First-principles data

| formula | system | functional | remark | result |
|---|---|---|---|---|
| Cu at the coincidence interface of Ir(111) with Ti-terminated TiN(111) | one solute atom per 1.02 nm², matched at 16:13 surface cells, rotated by 13.9°, TiN strained by 0.8% and 0.8% | r2SCAN meta-GGA | not checked against measurements; an idealized interface, with no sites tried inside the TiN; the conductor would break within itself first | free-surface segregation energy from a substitutional site in bulk Ir (negative if bound) (solute on the TiN fracture surface) -0.18 eV |
| CH2OH(ads) → CHOH(ads) + H(ads) on the Ru(0001) surface | - | rev-vdW-DF2 | not checked against measurements | reaction energy (each species adsorbed separately) -0.25 eV |